DFT results

## Si<sub>0.5</sub>Ge<sub>0.5</sub> (100) (2×1) dimer-reconstructed surface, one H per dimer atom, with 13.1 extra O/nm², recoil ejection of SiO from the surface, kick along the outward normal to the group SiO as a whole with ligands that it shared with its neighbours, which has 3 Si-O and 1 O-Si bonds to the surface and whose Si lies 4.83 Å below the highest atom, 1.22 nm² cell at 0 K, one trajectory after a recoil of 22.4 eV
r2SCAN molecular dynamics results
force pulling the SiO back (at 5.53 fs): 10.75 eV/Å
force pulling the SiO back (at 11.58 fs): 11.41 eV/Å
force pulling the SiO back (at 18.76 fs): 6.11 eV/Å
force pulling the SiO back (at 28.63 fs): 3.99 eV/Å
force pulling the SiO back (at 38.99 fs): 3.30 eV/Å
force pulling the SiO back (at 50.54 fs): -0.24 eV/Å